Simulation summary

Formula  Space group  Case  Method  WF [eV]
Sc4Ni2IrCu  R-3m  (0001) surface, ending in Cu over Sc  DFT (r2SCAN)  3.59
Sc3MgIn2  C2/m  (310) surface, ending in Sc3MgIn2 over Sc3MgIn2  DFT (r2SCAN)  3.85